Relaxed structures from a DFT study of these cases:
- a Ga vacancy with added 2 H near the interface of Al2O3 on GaN(0001)
- a Ga vacancy near the interface of Al2O3 on GaN(0001)

They can include metastable forms and reference structures, such as a clean host or a free molecule. Learned potentials proposed many of the starting structures, and made any amorphous part.

A periodic cell (Al52Ga74H6N75O79, charge +3, net moment 2 μB), relaxed in HSE06:
286
Lattice="11.4785 0 0 -0.4415 11.47 0 -0.3313 -0.3754 23.6772" pbc="T T T"
N 7.879 5.5 0.048
N 8.764 2.459 0.112
N 2.541 4.015 0.095
N 0.816 10.092 0.052
N 6.557 0.18 0.248
N 0.356 1.701 0.206
N 10.972 4.793 0.161
N 4.763 6.269 0.182
N 6.981 8.559 0.169
N 3.925 9.367 0.222
N 1.7 7.074 0.281
N 10.063 7.841 0.3
N 9.179 10.905 0.27
Ga 5.18 1.49 0.693
Ga 2.173 2.205 0.722
Ga 7.376 3.743 0.682
Ga 10.491 3.015 0.793
Ga 4.327 4.479 0.767
Ga 1.243 5.259 0.829
Ga 9.59 6.02 0.823
Ga 6.572 6.757 0.786
Ga 3.497 7.578 0.848
Ga 5.69 9.839 0.847
Ga 2.563 10.635 0.764
Ga 10.986 11.351 0.802
Ga 8.32 0.738 0.856
Ga 0.356 8.368 0.856
Ga 8.706 9.101 0.889
N 5.198 1.475 2.679
N 2.126 2.233 2.691
N 10.512 3.002 2.741
N 7.407 3.759 2.681
N 4.321 4.52 2.727
N 6.544 6.815 2.744
N 2.554 10.655 2.726
N 10.968 11.408 2.747
N 8.3 0.724 2.784
N 1.242 5.295 2.767
N 9.624 6.051 2.773
N 3.453 7.591 2.784
N 0.366 8.364 2.793
N 8.738 9.125 2.818
N 5.661 9.886 2.782
Ga 5.653 3.249 3.343
Ga 6.522 0.217 3.375
Ga 3.445 0.97 3.354
Ga 0.366 1.73 3.369
Ga 8.735 2.516 3.377
Ga 2.563 4.009 3.372
Ga 10.953 4.783 3.393
Ga 7.852 5.531 3.369
Ga 4.78 6.303 3.373
Ga 1.687 7.077 3.409
Ga 10.071 7.84 3.405
Ga 6.968 8.599 3.409
Ga 3.881 9.391 3.384
Ga 0.808 10.151 3.409
Ga 9.193 10.923 3.395
N 6.524 0.23 5.333
N 3.43 0.987 5.322
N 0.354 1.745 5.337
N 8.741 2.522 5.34
N 5.65 3.276 5.309
N 2.549 4.036 5.334
N 7.86 5.569 5.329
N 4.777 6.339 5.334
N 3.869 9.411 5.345
N 9.192 10.944 5.349
N 10.95 4.8 5.352
N 1.677 7.093 5.366
N 10.075 7.867 5.376
N 6.968 8.636 5.359
N 0.793 10.168 5.365
Ga 5.193 1.5 5.947
Ga 4.321 4.552 5.933
Ga 8.738 9.164 5.949
Ga -0.088 -0.027 5.99
Ga 8.292 0.736 5.96
Ga 2.113 2.259 5.976
Ga 10.51 3.017 5.973
Ga 7.41 3.794 5.954
Ga 1.23 5.308 5.986
Ga 9.621 6.069 5.962
Ga 6.546 6.846 5.965
Ga 3.451 7.618 5.955
Ga 0.372 8.386 5.979
Ga 5.638 9.919 5.962
Ga 2.552 10.685 5.984
N 8.287 0.737 7.93
N 5.172 1.517 7.903
N 10.508 3.026 7.945
N 7.412 3.821 7.915
N 4.311 4.582 7.887
N 9.629 6.1 7.941
N 6.566 6.884 7.93
N 3.446 7.641 7.915
N 8.748 9.197 7.911
N 5.625 9.941 7.927
N -0.087 -0.02 7.976
N 2.098 2.28 7.95
N 1.211 5.328 7.967
N 0.384 8.411 7.974
N 2.527 10.701 7.966
Ga 10.066 7.906 8.421
Ga 6.502 0.266 8.539
Ga 8.724 2.527 8.52
Ga 5.63 3.302 8.492
Ga 4.786 6.364 8.489
Ga 1.7 7.111 8.545
Ga 6.983 8.694 8.521
Ga 3.86 9.429 8.544
Ga 3.422 1.016 8.58
Ga 0.347 1.759 8.598
Ga 2.566 4.064 8.552
Ga 10.914 4.811 8.591
Ga 7.869 5.596 8.572
Ga 0.78 10.193 8.607
Ga 9.183 10.964 8.587
N 5.605 3.317 10.426
N 4.816 6.39 10.424
N 10.009 8.157 10.376
N 6.461 0.311 10.494
N 8.7 2.537 10.464
N 2.584 4.089 10.529
N 1.801 7.049 10.527
N 6.984 8.771 10.48
N 3.812 9.466 10.52
N 3.382 1.033 10.555
N 0.346 1.748 10.603
N 10.889 4.731 10.582
N 7.849 5.592 10.562
O 0.802 10.379 10.629
N 9.209 11.027 10.59
H 1.108 7.72 10.851
Ga 10.437 2.949 11.115
Ga 7.342 3.775 11.051
Ga 4.372 4.628 11.059
Ga 1.199 5.3 11.093
Ga 6.544 6.942 11.051
Ga 3.542 7.657 11.105
Ga 5.606 10.005 11.071
Ga 8.217 0.796 11.155
Ga 5.141 1.588 11.151
Ga 2.107 2.336 11.181
N 10.563 7.405 11.221
Ga 8.677 9.325 11.218
Ga 2.564 10.749 11.215
Ga -0.125 0.04 11.324
Ga 9.517 5.777 11.489
H 8.253 0.704 12.694
H -0.1 7.662 12.732
O 6.614 7.437 12.816
O 7.244 3.37 12.869
O 4.748 4.729 12.929
O 0.969 5.172 12.919
O 3.954 7.563 12.897
O 5.394 10.053 12.92
O 4.823 1.827 12.96
O 1.753 2.59 13.013
O 9.179 8.917 13
O 10.29 2.97 13.065
O 2.542 10.893 13.185
O 8.933 6.054 13.274
O -0.042 0.02 13.48
Al 8.136 7.641 13.685
O 0.221 7.812 13.654
Al 5.544 3.248 13.752
Al 0.357 3.675 13.753
Al 5.352 8.393 13.839
Al 8.614 2.859 13.882
Al 4.123 6.093 13.869
Al 4.218 10.882 13.957
Al 1.133 11.155 14.277
Al 0.861 6.265 14.352
Al 2.689 2.524 14.508
Al 10.458 8.965 14.455
O 8.559 1.245 14.72
O 2.602 6.1 14.737
O 11.004 5.062 14.807
Al 10.146 0.417 14.882
O 7.005 8.547 14.881
O 4.081 3.489 15.04
Al 9.23 5.638 15.041
O 5.153 6.848 15.047
O 4.306 9.434 15.01
O 5.195 0.572 15.178
O 6.591 2.885 15.22
O 8.873 3.909 15.222
O 9.56 7.552 15.237
O 1.264 3.301 15.338
O 0.588 9.793 15.294
O 9.399 10.207 15.287
O 2.167 0.983 15.357
Al 6.912 1.107 15.572
O 7.52 5.841 15.85
Al 7.923 9.578 16
Al 6.508 7.261 16.185
O 10.803 1.351 16.258
Al 7.423 4.067 16.372
O 0.802 6.395 16.367
O 6.99 10.957 16.413
Al 2.543 6.48 16.46
Al 0.988 1.979 16.631
Al -0.133 4.923 16.566
Al 4.09 9.149 16.705
Al 4.651 0.865 16.849
Al 4.33 3.909 16.763
O 2.56 8.225 16.779
Al 0.992 9.16 16.926
O 9.801 5.732 17.048
Al 9.571 7.518 17.193
O 7.939 8.245 17.16
O 6.273 1.439 17.303
O 3.799 2.325 17.387
O 5.913 4.389 17.427
O 3.227 5.182 17.413
O 5.298 7.991 17.366
O 10.818 8.791 17.43
O 0.007 3.436 17.494
O 4.012 10.723 17.549
Al 9.874 2.292 17.691
O 8.617 3.58 17.73
Al 7.28 0.247 18.018
O 1.562 1.378 18.221
O 8.838 0.919 18.262
O 1.592 9.837 18.482
Al 9.093 5.056 18.695
O 9.745 7.268 19.047
Al 3.325 2.313 19.147
Al 5.081 7.644 19.102
Al 10.308 9.229 19.153
Al 1.575 -0.065 19.266
Al 5.895 4.6 19.263
O 1.653 6.632 19.338
O 6.001 10.784 19.258
O -0.58 10.948 19.296
O 10.599 2.109 19.372
Al 0.315 3.407 19.436
O 2.127 3.681 19.355
O 10.754 4.919 19.43
Al 2.922 5.312 19.389
O 4.647 5.976 19.412
O 3.765 8.791 19.429
O 8.718 10.064 19.352
Al 4.171 10.617 19.463
Al 9.914 0.442 19.608
O 3.466 0.558 19.637
O 4.819 3.246 19.731
O 7.581 5.102 19.672
Al 1.964 8.426 19.675
Al -0.203 6.64 19.846
Al 7.164 9.627 19.886
O 6.512 8.057 19.95
O 0.167 8.475 20.12
O 1.621 -0.318 21.15
O 9.297 0.618 21.319
O 6.766 2.105 21.33
O 0.527 3.577 21.329
O 3.037 5.142 21.304
O 4.023 10.59 21.366
O 3.369 2.272 21.507
O 5.827 4.784 21.509
O 2.078 8.612 21.489
Al 5.272 2.937 21.599
O 8.998 3.845 21.587
O 10.79 6.287 21.567
O 7.276 9.724 21.643
Al 3.188 0.432 21.715
Al 7.632 5.113 21.679
O 8.038 6.897 21.723
O 10.052 9.25 21.737
O 4.848 7.626 21.75
Al 0.505 9.561 21.793
Al 8.372 2.126 21.907
Al 2.232 3.644 21.895
Al 6.651 8.047 21.92
Al 10.626 4.503 21.973
Al 4.484 5.887 22.003
Al 3.688 8.977 22.059
Al 8.79 10.478 22.126
Al 9.641 7.515 22.153
H 6.256 -0.232 22.907
H 0.008 1.317 22.865
H 1.371 6.729 22.941
N 5.271 2.871 23.645
N 3.113 0.521 23.668

A periodic cell (Al52Ga74H6N75O79, charge +2, net moment 1 μB), relaxed in HSE06:
286
Lattice="11.4785 0 0 -0.4415 11.47 0 -0.3313 -0.3754 23.6772" pbc="T T T"
N 7.888 5.495 0.049
N 8.769 2.455 0.112
N 2.546 4.007 0.1
N 0.823 10.091 0.052
N 0.362 1.696 0.206
N 10.98 4.789 0.154
N 4.774 6.265 0.181
N 6.992 8.555 0.167
N 3.939 9.365 0.227
N 6.564 0.176 0.25
N 1.71 7.07 0.276
N 10.073 7.836 0.285
N 9.186 10.902 0.263
Ga 5.186 1.485 0.698
Ga 2.181 2.197 0.725
Ga 7.381 3.739 0.683
Ga 10.498 3.012 0.788
Ga 4.333 4.475 0.765
Ga 1.25 5.255 0.825
Ga 9.599 6.017 0.816
Ga 6.58 6.754 0.785
Ga 3.507 7.575 0.843
Ga 0.364 8.365 0.848
Ga 2.57 10.629 0.765
Ga 10.991 11.345 0.8
Ga 8.327 0.733 0.854
Ga 8.718 9.096 0.881
Ga 5.702 9.835 0.851
N 5.2 1.47 2.684
N 2.128 2.227 2.692
N 10.514 2.998 2.737
N 7.41 3.755 2.681
N 4.324 4.516 2.726
N 6.546 6.813 2.743
N 2.556 10.649 2.728
N 10.969 11.402 2.745
N 8.303 0.719 2.781
N 1.245 5.292 2.763
N 9.626 6.048 2.766
N 3.454 7.588 2.78
N 0.368 8.36 2.786
N 8.741 9.121 2.811
N 5.665 9.883 2.784
Ga 5.655 3.245 3.345
Ga 6.525 0.214 3.38
Ga 3.446 0.963 3.359
Ga 0.367 1.724 3.368
Ga 8.736 2.511 3.376
Ga 2.565 4.005 3.37
Ga 10.955 4.779 3.389
Ga 7.854 5.527 3.367
Ga 4.782 6.3 3.372
Ga 1.687 7.075 3.408
Ga 10.073 7.837 3.402
Ga 6.972 8.596 3.411
Ga 3.884 9.387 3.386
Ga 0.808 10.145 3.412
Ga 9.194 10.918 3.397
N 6.52 0.228 5.336
N 3.428 0.98 5.325
N 0.352 1.738 5.332
N 8.736 2.517 5.337
N 5.647 3.272 5.309
N 2.548 4.031 5.331
N 10.947 4.794 5.343
N 7.855 5.566 5.324
N 4.773 6.338 5.33
N 3.866 9.408 5.345
N 9.187 10.941 5.349
N 1.671 7.093 5.363
N 10.069 7.864 5.366
N 6.965 8.636 5.358
N 0.787 10.161 5.366
Ga 4.321 4.55 5.933
Ga 11.386 -0.033 5.996
Ga 8.287 0.732 5.97
Ga 5.189 1.498 5.955
Ga 2.109 2.253 5.976
Ga 10.506 3.009 5.968
Ga 7.407 3.791 5.957
Ga 1.227 5.305 5.981
Ga 9.618 6.068 5.957
Ga 6.543 6.846 5.966
Ga 3.446 7.616 5.955
Ga 0.358 8.38 5.992
Ga 8.736 9.16 5.96
Ga 5.634 9.918 5.97
Ga 2.546 10.679 5.992
N 8.273 0.737 7.939
N 5.162 1.52 7.909
N 2.091 2.274 7.946
N 10.5 3.01 7.93
N 7.404 3.817 7.915
N 4.31 4.583 7.883
N 9.621 6.087 7.919
N 6.559 6.885 7.927
N 3.437 7.64 7.909
N 8.737 9.199 7.909
N 5.612 9.945 7.931
N -0.097 -0.025 7.976
N 1.208 5.324 7.954
N 0.36 8.403 7.978
N 2.515 10.696 7.97
Ga 8.718 2.527 8.529
Ga 5.624 3.305 8.505
Ga 2.565 4.06 8.542
Ga 4.778 6.367 8.493
Ga 1.687 7.113 8.543
Ga 10.036 7.886 8.476
Ga 6.975 8.699 8.527
Ga 6.487 0.269 8.559
Ga 3.413 1.01 8.588
Ga 0.339 1.753 8.603
Ga 10.904 4.797 8.566
Ga 7.866 5.597 8.569
Ga 3.849 9.423 8.554
Ga 0.764 10.182 8.617
Ga 9.173 10.964 8.601
N 5.603 3.334 10.44
N 4.813 6.4 10.424
N 9.928 8.174 10.361
N 6.431 0.325 10.52
N 8.693 2.549 10.473
N 2.587 4.086 10.507
N 10.887 4.699 10.534
N 1.803 7.041 10.511
N 6.966 8.785 10.479
N 3.799 9.459 10.526
N 3.375 1.03 10.559
N 0.342 1.745 10.6
N 7.862 5.606 10.551
O 0.791 10.387 10.623
N 9.188 11.069 10.6
H 1.077 7.666 10.859
Ga 1.181 5.293 11.028
Ga 6.548 6.95 11.042
Ga 10.44 2.949 11.123
Ga 7.347 3.801 11.054
Ga 4.36 4.645 11.073
Ga 3.526 7.649 11.123
Ga 5.592 10.004 11.079
Ga 8.197 0.813 11.166
Ga 5.112 1.616 11.18
Ga 2.101 2.342 11.175
N 10.588 7.415 11.231
Ga 8.68 9.343 11.202
Ga 2.551 10.742 11.22
Ga -0.133 0.044 11.343
Ga 9.564 5.801 11.441
H 10.681 7.87 12.139
H 8.199 0.739 12.706
O 6.591 7.399 12.816
O 7.251 3.411 12.877
O 4.698 4.778 12.939
O 0.969 5.159 12.853
O 3.886 7.534 12.928
O 5.375 10.004 12.926
O 4.723 1.964 12.973
O 1.768 2.61 12.996
O 9.128 8.929 12.992
O 10.317 3.019 13.074
O 2.558 10.885 13.18
O 8.97 6.059 13.253
O -0.014 0.049 13.466
Al 8.124 7.627 13.669
O 0.24 7.922 13.728
Al 5.554 3.326 13.76
Al 0.402 3.701 13.779
Al 5.33 8.333 13.843
Al 8.637 2.886 13.885
Al 4.004 6.078 13.94
Al 4.206 10.806 13.979
Al 0.822 6.381 14.116
Al 1.159 11.172 14.288
Al 2.772 2.527 14.45
Al 10.488 8.924 14.449
O 8.601 1.26 14.715
O 2.451 6.126 14.821
Al 10.18 0.396 14.873
O -0.373 5.19 14.875
O 6.982 8.514 14.879
O 4.109 3.568 15.049
Al 9.259 5.672 15.033
O 4.298 9.388 15.028
O 5.227 0.554 15.124
O 5.108 6.818 15.059
O 6.631 2.889 15.203
O 8.942 3.932 15.22
O 2.264 1 15.335
O 1.316 3.278 15.313
O 9.521 7.553 15.252
O 9.412 10.187 15.255
O 0.615 9.916 15.382
Al 6.942 1.097 15.539
O 7.496 5.823 15.789
Al 7.941 9.542 15.97
O 10.85 1.322 16.245
Al 6.492 7.236 16.175
Al 7.457 4.069 16.355
O 7.02 10.94 16.375
Al 1.032 1.984 16.597
Al 2.422 6.455 16.563
Al -0.166 4.965 16.653
Al 4.069 9.113 16.721
Al 4.661 0.852 16.798
Al 4.358 3.934 16.775
O 2.535 8.217 16.802
O 0.761 6.356 16.935
Al 0.985 9.183 16.95
O 9.71 5.726 17.069
Al 9.573 7.525 17.219
O 7.929 8.237 17.169
O 6.288 1.414 17.263
O 3.836 2.326 17.356
O 5.951 4.388 17.435
O 5.296 7.971 17.372
O 10.795 8.835 17.43
O 0.001 3.41 17.473
O 3.273 5.192 17.452
O 4.02 10.718 17.529
Al 9.909 2.26 17.664
O 8.626 3.531 17.719
Al 7.3 0.225 17.978
O 8.861 0.892 18.24
O 1.602 1.384 18.208
O 1.614 9.841 18.511
Al 9.088 4.996 18.692
Al 3.32 2.3 19.093
O 9.779 7.306 19.069
Al 5.097 7.635 19.105
Al 10.324 9.225 19.165
O 6.017 10.78 19.234
Al 1.589 -0.06 19.269
Al 5.907 4.587 19.266
O -0.563 10.952 19.309
O 10.61 2.097 19.365
Al 0.324 3.398 19.419
O 2.136 3.669 19.355
O 10.756 4.908 19.416
Al 2.951 5.297 19.41
O 3.791 8.796 19.436
O 8.736 10.068 19.383
Al 4.184 10.622 19.446
O 4.679 5.971 19.45
O 1.718 6.629 19.468
Al 9.921 0.433 19.605
O 3.482 0.563 19.639
O 4.813 3.241 19.722
O 7.594 5.077 19.68
Al 1.992 8.426 19.699
Al -0.163 6.635 19.819
Al 7.173 9.627 19.882
O 6.527 8.054 19.954
O 0.195 8.484 20.133
O 1.634 -0.302 21.159
O 9.302 0.619 21.319
O 6.767 2.101 21.333
O 0.538 3.567 21.324
O 3.07 5.104 21.323
O 4.049 10.598 21.365
O 3.396 2.263 21.54
O 5.844 4.767 21.518
O 2.102 8.64 21.509
Al 5.268 2.929 21.596
O 9.01 3.836 21.588
O 10.806 6.276 21.55
O 7.277 9.725 21.643
Al 3.208 0.432 21.716
Al 7.644 5.104 21.68
O 8.049 6.888 21.723
O 10.062 9.248 21.737
O 4.862 7.624 21.758
Al 0.519 9.567 21.787
Al 8.375 2.12 21.906
Al 2.244 3.624 21.898
Al 6.665 8.044 21.916
Al 10.64 4.499 21.962
Al 4.504 5.879 21.999
Al 9.66 7.506 22.132
Al 3.714 8.987 22.062
Al 8.797 10.474 22.115
H 6.26 -0.236 22.909
H 0.017 1.311 22.864
H 1.38 6.724 22.935
N 3.122 0.513 23.675
N 5.28 2.866 23.653

A periodic cell (Al52Ga74H6N75O79, charge +1), relaxed in HSE06:
286
Lattice="11.4785 0 0 -0.4415 11.47 0 -0.3313 -0.3754 23.6772" pbc="T T T"
N 7.856 5.497 0.04
N 0.789 10.086 0.033
N 8.739 2.456 0.113
N 2.523 4.009 0.068
N 10.949 4.785 0.126
N 6.956 8.554 0.148
N 6.535 0.174 0.227
N 0.332 1.689 0.189
N 4.74 6.267 0.162
N 3.897 9.365 0.182
N 1.678 7.064 0.255
N 10.039 7.832 0.298
N 9.15 10.887 0.284
Ga 5.156 1.484 0.667
Ga 2.154 2.199 0.691
Ga 7.353 3.738 0.672
Ga 4.306 4.473 0.745
Ga 2.539 10.63 0.735
Ga 8.295 0.732 0.847
Ga 10.472 3.009 0.768
Ga 1.221 5.245 0.796
Ga 9.571 6.003 0.801
Ga 6.548 6.751 0.765
Ga 3.475 7.574 0.815
Ga 0.337 8.358 0.833
Ga 5.663 9.831 0.816
Ga 10.962 11.339 0.791
Ga 8.677 9.083 0.883
N 5.185 1.451 2.656
N 2.111 2.212 2.662
N 10.5 2.979 2.717
N 7.394 3.735 2.671
N 4.306 4.497 2.706
N 1.227 5.27 2.739
N 6.528 6.793 2.725
N 2.539 10.631 2.7
N 10.953 11.382 2.735
N 8.286 0.7 2.772
N 9.61 6.021 2.751
N 3.436 7.568 2.752
N 0.353 8.337 2.768
N 8.721 9.095 2.805
N 5.649 9.862 2.753
Ga 3.431 0.948 3.327
Ga 0.354 1.708 3.346
Ga 5.638 3.224 3.324
Ga 4.763 6.278 3.35
Ga 6.506 0.193 3.356
Ga 8.726 2.492 3.362
Ga 2.549 3.983 3.35
Ga 10.941 4.755 3.377
Ga 7.838 5.505 3.352
Ga 1.673 7.05 3.385
Ga 10.056 7.808 3.382
Ga 6.953 8.574 3.395
Ga 3.87 9.365 3.354
Ga 0.795 10.12 3.39
Ga 9.176 10.891 3.383
N 6.519 0.192 5.308
N 3.426 0.955 5.288
N 0.351 1.71 5.306
N 8.742 2.48 5.321
N 5.642 3.237 5.288
N 2.542 3.993 5.311
N 10.944 4.757 5.331
N 7.85 5.526 5.306
N 4.763 6.297 5.306
N 1.668 7.051 5.339
N 10.065 7.815 5.339
N 6.968 8.595 5.339
N 3.874 9.366 5.306
N 0.787 10.118 5.34
N 9.182 10.89 5.33
Ga 8.29 0.691 5.946
Ga 5.189 1.459 5.932
Ga 7.406 3.747 5.937
Ga 4.313 4.509 5.921
Ga 6.534 6.803 5.94
Ga 3.442 7.579 5.93
Ga 5.639 9.879 5.943
Ga 2.559 10.646 5.938
Ga 11.385 -0.064 5.958
Ga 2.106 2.215 5.965
Ga 10.511 2.975 5.97
Ga 1.225 5.263 5.969
Ga 9.612 6.026 5.953
Ga 0.348 8.33 5.962
Ga 8.745 9.104 5.954
N -0.082 -0.068 7.912
N 8.301 0.68 7.903
N 5.181 1.464 7.881
N 2.098 2.221 7.935
N 10.522 2.971 7.938
N 7.414 3.753 7.888
N 4.306 4.527 7.872
N 1.216 5.269 7.943
N 9.614 6.026 7.909
N 6.55 6.825 7.89
N 3.441 7.593 7.885
N 0.355 8.329 7.944
N 8.77 9.105 7.909
N 5.642 9.893 7.896
N 2.559 10.652 7.885
Ga 6.519 0.216 8.532
Ga 8.737 2.467 8.517
Ga 5.635 3.249 8.483
Ga 7.847 5.534 8.544
Ga 4.778 6.314 8.476
Ga 1.69 7.061 8.515
Ga 10.062 7.797 8.536
Ga 6.985 8.629 8.501
Ga 3.873 9.384 8.516
Ga 0.803 10.123 8.502
Ga 3.43 0.954 8.561
Ga 0.35 1.686 8.616
Ga 2.563 4.001 8.553
Ga 10.915 4.763 8.582
Ga 9.201 10.892 8.559
N 5.631 3.271 10.408
N 4.805 6.333 10.407
N 7.004 8.682 10.441
N 0.889 10.339 10.43
N 6.5 0.264 10.483
N 3.414 0.971 10.522
N 8.734 2.47 10.454
N 2.587 4.011 10.532
N 7.816 5.533 10.512
N 1.874 6.905 10.477
N 9.986 7.728 10.493
N 3.873 9.408 10.47
N 9.229 10.893 10.519
N 0.343 1.66 10.621
N 10.883 4.758 10.574
H 10.897 7.99 10.867
Ga 7.383 3.723 11.042
Ga 8.285 0.694 11.148
Ga 5.17 1.542 11.145
Ga 10.458 2.935 11.13
Ga 4.385 4.567 11.058
Ga 1.196 5.217 11.125
Ga 6.54 6.884 11.066
Ga 3.563 7.634 11.092
Ga 8.771 9.135 11.103
Ga 5.66 9.945 11.05
Ga 2.12 2.233 11.208
Ga 2.614 10.669 11.216
Ga -0.092 -0.163 11.317
Ga 9.523 5.989 11.287
H 8.348 0.638 12.687
O 6.644 7.417 12.826
O 4.82 1.896 12.92
O 7.296 3.343 12.86
O 4.814 4.755 12.902
O 1.065 5.049 12.946
O 3.945 7.537 12.882
O 9.164 8.946 12.92
O 5.371 10.01 12.872
O 1.809 2.444 13.055
O 10.346 2.952 13.058
O 9.038 6.124 13.135
O -0.19 10.68 13.076
O 2.579 10.832 13.1
H 1.198 8.323 13.475
O 0.387 7.815 13.601
Al 5.591 3.266 13.74
Al 8.199 7.685 13.678
Al 0.437 3.549 13.794
Al 5.359 8.403 13.812
Al 8.685 2.865 13.872
Al 4.146 6.078 13.875
Al 4.194 10.881 13.926
Al 10.58 9.262 14.116
Al 0.876 6.218 14.323
Al 1.139 11.234 14.318
Al 2.792 2.44 14.557
O 8.602 1.302 14.746
O 2.619 6.106 14.743
O 11.056 5.023 14.802
Al 9.285 5.681 14.915
O 7.007 8.639 14.853
O 5.48 0.468 15.034
O 4.116 3.558 15.004
O 5.165 6.881 15.033
O 4.274 9.412 14.97
O 0.349 0.855 15.116
O 9.605 7.585 15.107
O 2.973 0.789 15.237
O 6.606 2.952 15.234
O 8.88 3.977 15.18
O 9.455 10.258 15.243
O 0.737 9.761 15.281
Al 10.102 0.531 15.376
O 1.324 3.174 15.377
Al 6.979 1.163 15.603
O 7.542 5.929 15.736
Al 7.967 9.652 15.961
Al 6.533 7.335 16.138
Al 7.421 4.19 16.311
O 0.796 6.418 16.362
Al 4.452 0.842 16.516
Al 2.528 6.481 16.463
Al 0.602 1.969 16.645
Al -0.165 4.975 16.584
O 7.235 11.094 16.559
Al 4.331 3.93 16.735
Al 4.072 9.155 16.661
O 10.296 1.464 16.842
O 2.571 8.205 16.836
Al 1.003 9.169 16.897
O 9.796 5.807 16.991
Al 9.61 7.581 17.007
O 7.979 8.286 17.094
O 6.116 1.423 17.219
O 3.786 2.358 17.321
O 5.32 8.041 17.346
O 5.898 4.493 17.387
O 3.215 5.195 17.428
O 10.819 8.816 17.434
O 0.016 3.548 17.547
O 3.944 10.743 17.456
O 8.5 3.815 17.781
Al 7.118 0.353 18.085
O 1.459 1.349 18.097
Al 9.524 2.438 18.057
O 1.555 9.857 18.49
Al 9.058 5.342 18.71
O 8.472 1.161 18.768
Al 3.343 2.333 19.036
O 9.68 7.213 19.009
Al 5.059 7.673 19.07
Al 10.258 9.27 19.11
Al 1.508 -0.023 19.213
Al 5.883 4.641 19.217
O 5.881 10.77 19.245
O 1.613 6.631 19.342
O 8.668 10.098 19.343
O -0.65 10.989 19.301
Al 0.297 3.449 19.408
O 2.131 3.658 19.375
Al 2.905 5.316 19.367
O 4.628 6.007 19.416
O 3.723 8.794 19.409
Al 4.06 10.637 19.36
O 10.543 2.177 19.512
O 10.692 4.947 19.477
O 3.377 0.602 19.602
Al 1.919 8.434 19.642
Al 9.846 0.472 19.683
O 4.82 3.27 19.694
O 7.528 5.2 19.71
Al -0.234 6.658 19.842
O 6.485 8.087 19.939
Al 7.1 9.677 19.868
O 0.099 8.487 20.086
O 1.565 -0.291 21.134
O 0.523 3.615 21.317
O 3.015 5.161 21.288
O 3.949 10.607 21.312
O 9.307 0.615 21.412
O 6.729 2.09 21.355
O 3.395 2.286 21.535
O 5.792 4.779 21.531
O 2.024 8.622 21.459
Al 5.244 2.942 21.581
O 8.952 3.853 21.588
O 10.77 6.315 21.573
O 7.233 9.75 21.633
Al 3.149 0.451 21.674
Al 7.593 5.127 21.661
O 8.01 6.917 21.729
O 4.817 7.642 21.737
O 10.016 9.254 21.743
Al 0.464 9.582 21.765
Al 8.342 2.128 21.905
Al 2.227 3.649 21.855
Al 10.595 4.513 21.922
Al 6.621 8.064 21.891
Al 4.462 5.899 21.978
Al 3.645 8.994 22.007
Al 8.754 10.467 22.145
Al 9.613 7.524 22.154
H -0.024 1.294 22.847
H 6.243 -0.23 22.885
H 1.343 6.719 22.914
N 3.088 0.515 23.644
N 5.255 2.868 23.65
